Compound & Symmetry & Method & First-neighbor distance r(Ni–Zn) [angstrom] & Minimum Zn–Zn interatomic distance [angstrom] & First-neighbor distance r(Sc–Zn) [angstrom] \\
\hline
ScNiZn3 & Pm-3m & r²SCAN & 2.52 & 2.59 & 2.78 \\